Calculated properties

Formula	Case	Method	Remark	Half the slab's total excess 2D stress along the 5.04 Å lattice vector (tensile positive) [N/m]	Half the slab's total excess 2D stress perpendicular to the 5.04 Å lattice vector (tensile positive) [N/m]	Unsigned excess shear stress τ per film face along the cell's 5.04 Å side [N/m]
freestanding (001)-oriented tetragonal HfO$_2$ (P42/nmc) thin film with a thickness of 2 cation layers	indexed with a = 3.6 Å, b = 3.6 Å, c = 5.2 Å, coverage of 2 H$_2$O per 25 Å² on each surface	r²SCAN+rVV10	not checked against measurements; the film left that phase as it relaxed, and what it became depends on the search	-3.08	-1.52	0.01
freestanding Hf$_{0.5}$Zr$_{0.5}$O$_2$ membrane with (101) faces and 8 cation layers, derived from the polar oIII polymorph (Pca2_1)	polarization along c, alternating Hf and Zr planes, 1 O per 37 Å² cell on each surface replaced by 2 F each	r²SCAN+rVV10	not checked against measurements; includes the effect of the field from its faces' net charge; it may have no barrier to the lower form; only metastable	-2.69	1.30	0.47